Calculations on S_Ni at the (111) twin boundary of MnP-type NiSi (one solute per 1.14 nm² of GB, occupying the Ni site that is most compressed) with r²SCAN (remark: not checked against measurements) yield a solute binding energy relative to a substitutional site in bulk NiSi, negative if bound of -0.11 eV.